Simulation summary

compound	method	remark	reaction energy (each species adsorbed separately) [eV]
dissociation step *CH2CH → *CH2 + *CH on the (10-11) facet of Ru	optB88-vdW//rev-vdW-DF2	not checked against measurements	-0.84
SiHF(ads) → SiH(ads) + F(ads) on the Mo(110) surface	optB88-vdW//rev-vdW-DF2	not checked against measurements	0.07